Computed values

## hydroxylated wurtzite ZnO(0001) (5.6 bridging OH/nm²), surface Zn atom (bonded to 4 O; 1.3 Å below the adsorbate-free surface's top heavy atom; one of 2 alike) beside reacted HCl (split into Cl (on Zn) and H (on O)), coverage 0.92 per nm²
HSE06 ΔSCF on r2SCAN+rVV10 geometries results
remark: its lab check passed, but had no case like this; the slab has an unscreened polarization field; the slab's own field lowers the top's lines by roughly 0.2 eV against the substrate's; its calibration, in a metal, may not carry over; other products may be lower
Zn 2p3/2 core ionization energy (relative to the vacuum level of the surface with no adsorbate, calibrated using one experimental peak): 1024.64 eV